First-principles data

When orthorhombic F2O2PTl [Cmcm, #63] is calculated with hybrid DFT (HSE06), the theoretical band gap is 5.26 eV.